Computed values

## α-cristobalite SiO2(101) with 4.9 single silanols per nm², band of the rock of CH3 bonded to N (the 4th highest in wavenumber of 4 such; 3 modes per cell) at the reacting site after the step Hf-O-H* + SiH(NMe2)3 → Hf-O-SiH(NMe2)2* + HNMe2 (earlier: HfCl4 binds at O-H and loses Cl as HCl, then H2O replaces the grafted group's Cl with OH, releasing HCl (three times)), 1.6 nm² cell
r²SCAN+rVV10 results
remark: the product may have lower forms
participation of the named motion in the band: 78 %

## ligand exchange in water (C₄H₁₃N₃ + [Fe(H₂O)₆]³⁺ ⇌ [Fe(C₄H₁₄N₃)(OH)(H₂O)₃]³⁺ + 2 H₂O), ligand, in any protonation state: diethylenetriamine
LC-ωPBE-D3(BJ)/SMD//B3LYP-D4 with no outer waters results
remark: the same calculation in ωB97M-V/SMD missed its lab check; the method's mean absolute error on like measurements is 10.4 log units
common logarithm of the equilibrium binding constant at 25 °C: 31.3